First-principles data

Within PBEsol on HSE06 geometries, a Si dangling bond (backed by three Si, a centre of the Pb family) (charge 0; spin moment 1 μB; 0.8 Å into the Si from the interface; nearest its centre are Si at 0.0 Å, Si at 2.3 Å and Si at 2.3 Å) in a stack of nitrided SiO2 on Si(110) (remark: atoms' shifts narrowly missed their lab check; one small model of the interface) is found to have a defect-induced Si 2p XPS binding energy shift in the initial-state approximation, averaged over 5 atoms located 3.8 Å from the center of the defect of 0.00 eV, an initial-state shift in the 1s binding energy of one oxygen atom caused by the defect centered 3.9 Å away of 0.00 eV, an initial-state shift in the 1s binding energy of one oxygen atom caused by the defect centered 4.0 Å away of -0.01 eV, a defect-induced Si 2p XPS binding energy shift in the initial-state approximation, averaged over 2 atoms located 4.1 Å from the center of the defect of 0.01 eV and an initial-state shift in the 2p binding energy of one silicon atom caused by the defect centered 4.3 Å away of 0.00 eV.